HSE06 predicts that N_O near the a-HfO2/a-InGaZn4O7 interface (mixed Hf/Zn coordination (2 Hf, 1 Zn), 0.2 Å inside a-InGaZn4O7 from interface 2) (remark: one site in one model; this method missed its lab check) has a disproportionation energy U_eff for 2 D^q → D^(q+1) + D^(q−1), q = +1 of 0.41 eV and a disproportionation energy U_eff for 2 D^q → D^(q+1) + D^(q−1), q = 0 of 0.15 eV.
TASK predicts that V_Ga near the interface of pseudomorphic Al0.25Ga0.75N on GaN(0001) (d = 6.2 Å from interface 1 into GaN, (0001) Ga-face of GaN abutting Al0.25Ga0.75N, NN: 4 N) (remark: one site in one model; the defect moves or rebonds away from this site; the same calculation in HSE06 missed its lab check) has a disproportionation energy U_eff for 2 D^q → D^(q+1) + D^(q−1), q = +3 of 0.66 eV.